Simulation summary

| formula | symmetry | functional | formation energy per atom [eV atom⁻¹] |
|---|---|---|---|
| WTi2VC4 | #25 | r²SCAN | -0.2 |